DFT results

CsTaAsPO8 in No. 8 by DFT-r2SCAN (remark: doubtful: the cell and its end members may not have kept one structure) → mixing energy relative to CsTaP2O8 and CsTaAs2O8 in the C2/m structure 4.643 meV atom⁻¹